zincblende cadmium(II) sulfide (space group F-43m), Ge-on-S substitution (Ge_S) / DD-RSH-CAM / distance from the Ge atom to its nearest neighbour, Cd (charge -1) 2.53 Å / displacement of the Ge atom from the lattice site (charge -1) 0.13 Å